With r2SCAN+rVV10, we obtain for a stack of MoS2, WS2 and WS2 (bottom to top) in AbA BcB CbC stacking (sites lettered from the bottom, anions in capitals, strained to a common lattice) (remark: not checked against measurements) an in-plane lattice constant of 3.173 angstrom, an ε_biax(MoS2 layer) of 0.05 %, an ε_biax(WS2 layer) of -0.02 %, a binding energy per interface between layers of 22.14 meV/Å², a change in electrostatic potential from the bottom vacuum to the top vacuum of -22.6 mV and a vertical 2D polarization (up is positive) of -0.200 pC/m.

With DFT-LDA, we obtain for a stack of α-In2Se3-type Ga2Se3 (fourfold side up), α-In2Se3-type Ga2Se3 (fourfold side up) and α-In2Se3-type Ga2Se3 (fourfold side down) (bottom to top) in AcBbA BaCcB CaAbC stacking (sites lettered from the bottom, anions in capitals) (remark: not checked against measurements) a lattice const. (fixed to the 1L value) of 3.736 angstrom.

Calculations on an antiparallel bilayer of ZrSe2 sliding from AbC AcB to AbC BaC stacking (at +4% biaxial strain, sites lettered from the bottom, anions in capitals) with r2SCAN+rVV10 (remark: not checked against measurements) yield an a (fixed at the monolayer value for the given strain) of 3.943 angstrom, a change in electrostatic potential difference across the slab (vacuum above minus vacuum below) of -57.6 mV, a switchable 2D polarisation (half the magnitude of the change in vertical dipole per unit area) of 0.255 pC/m, a layer-layer binding energy of 15.09 meV/Å², a barrier height along the sliding path of 14.18 meV per unit cell and an areal sliding energy barrier of 1.053 meV/Å².

Calculations on a 3-layer GaS slab with the stacking sequence AbbA BccB CaaC (sites lettered from the bottom, anions in capitals) with rev-vdW-DF2 (remark: not checked against measurements) yield a lattice const. (fixed to the 1L value) of 3.600 angstrom, a binding energy per interface between layers of 15.86 meV/Å², a change in electrostatic potential from the bottom vacuum to the top vacuum of -32.5 mV and a vertical 2D polarization (up is positive) of -0.288 pC/m.

Calculations on a stack of two antiparallel SnS2 monolayers slipping from the AbC AcB to the AbC BaC stacking sequence (at +4% biaxial strain, sites lettered from the bottom, anions in capitals) with rev-vdW-DF2 (remark: not checked against measurements) yield an a (fixed at the monolayer value for the given strain) of 3.823 angstrom, a change in electrostatic potential difference across the slab (vacuum above minus vacuum below) of -70.9 mV, a switchable 2D polarisation (half the magnitude of the change in vertical dipole per unit area) of 0.314 pC/m, a 2D elastic stiffness constant C11 of the monolayer of 50.8 N/m and a 2D elastic stiffness constant C12 of the monolayer of 10.3 N/m.

With optB86b-vdW, we obtain for AbA/CaC/AcA-stacked 3-layer MoS2 (sites lettered from the bottom, anions in capitals) (remark: not checked against measurements) a lattice const. (fixed to the 1L value) of 3.161 angstrom, a binding energy per interface between layers of 25.23 meV/Å², a change in electrostatic potential from the bottom vacuum to the top vacuum of 59.1 mV and a vertical 2D polarization (up is positive) of 0.523 pC/m.

Calculations on a parallel bilayer of Bi2Se3 on InSe sliding from AbbA BcAbC to AbbA CaBcA stacking (sites lettered from the bottom, anions in capitals, strained to a common lattice) with rev-vdW-DF2 (remark: not checked against measurements) yield an in-plane lattice constant of 4.094 angstrom, a change in electrostatic potential difference across the slab (vacuum above minus vacuum below) of 20.2 mV and a switchable 2D polarisation (half the magnitude of the change in vertical dipole per unit area) of 0.089 pC/m.

Calculations on a 3-layer stack of MoSi2N4 in AbBcBbA BcCaCcB AbBcBbA stacking (sites lettered from the bottom, anions in capitals) with DFT-LDA (remark: not checked against measurements) yield a lattice const. (fixed to the 1L value) of 2.878 angstrom, a change in electrostatic potential from the bottom vacuum to the top vacuum of 0.0 mV and a vertical 2D polarization (up is positive) of 0.000 pC/m.

With DFT-LDA, we obtain for a 5-layer stack of InSe in AbbA BccB AbbA BccB AbbA stacking (sites lettered from the bottom, anions in capitals) (remark: not checked against measurements) a lattice const. (fixed to the 1L value) of 3.951 angstrom, a change in electrostatic potential from the bottom vacuum to the top vacuum of 0.0 mV and a vertical 2D polarization (up is positive) of 0.000 pC/m.

With r2SCAN+rVV10, we obtain for a 5-layer stack of WSe2 in AbA BcB CbC BaB AbA stacking (sites lettered from the bottom, anions in capitals) a lattice const. (fixed to the 1L value) of 3.303 angstrom.

Calculations on multilayer MoSe2 with 4 layers in AbA/BcB/CaC/BcB registry (sites lettered from the bottom, anions in capitals) with optB86b-vdW (remark: not checked against measurements) yield a lattice const. (fixed to the 1L value) of 3.291 angstrom, a binding energy per interface between layers of 24.98 meV/Å², a change in electrostatic potential from the bottom vacuum to the top vacuum of -52.5 mV and a vertical 2D polarization (up is positive) of -0.465 pC/m.

With DFT-LDA, we obtain for a 5-layer stack of BN in Ab Bc Ab Bc Cb stacking (sites lettered from the bottom, anions in capitals) (remark: not checked against measurements) a lattice const. (fixed to the 1L value) of 2.489 angstrom, a change in electrostatic potential from the bottom vacuum to the top vacuum of 150.1 mV and a vertical 2D polarization (up is positive) of 1.329 pC/m.

With optB86b-vdW, we obtain for a stack of two antiparallel HfSe2 monolayers slipping from the AbC AcB to the AbC BaC stacking sequence (under a vertical pressure of 8 GPa, sites lettered from the bottom, anions in capitals) (remark: not checked against measurements) a lattice const. (fixed to the 1L value) of 3.728 angstrom, a change in electrostatic potential difference across the slab (vacuum above minus vacuum below) of -194.9 mV, a switchable 2D polarisation (half the magnitude of the change in vertical dipole per unit area) of 0.863 pC/m, a 2D elastic stiffness constant C11 of the monolayer of 73.1 N/m and a 2D elastic stiffness constant C12 of the monolayer of 13.6 N/m.

With optB86b-vdW, we obtain for a MoSe2 bilayer capped with a WSe2 monolayer and stacked AbA BaB AcA from bottom to top (sites lettered from the bottom, anions in capitals, strained to a common lattice) (remark: not checked against measurements) an in-plane lattice constant of 3.293 angstrom, a binding energy per interface between layers of 25.07 meV/Å², a change in electrostatic potential from the bottom vacuum to the top vacuum of -10.8 mV and a vertical 2D polarization (up is positive) of -0.096 pC/m.

With optB86b-vdW, we obtain for a 4-layer stack of H-MoTe2 in AbA CaC AbA BcB stacking (sites lettered from the bottom, anions in capitals) (remark: not checked against measurements) a lattice const. (fixed to the 1L value) of 3.518 angstrom, a binding energy per interface between layers of 24.87 meV/Å², a change in electrostatic potential from the bottom vacuum to the top vacuum of -57.0 mV and a vertical 2D polarization (up is positive) of -0.505 pC/m.

With r2SCAN+rVV10, we obtain for a parallel-oriented vdW heterobilayer of HfS2 on GaS whose stacking order changes from AbbA BcA to AbbA CaB by in-plane translation (sites lettered from the bottom, anions in capitals, strained to a common lattice) (remark: not checked against measurements) an in-plane lattice constant of 3.600 angstrom, an ε_biax(GaS layer) of 0.67 %, an ε_biax(HfS2 layer) of -0.74 %, a change in electrostatic potential difference across the slab (vacuum above minus vacuum below) of 48.9 mV, a switchable 2D polarisation (half the magnitude of the change in vertical dipole per unit area) of 0.216 pC/m and an interlayer binding energy (in AbbA BcA stacking) of 16.36 meV/Å².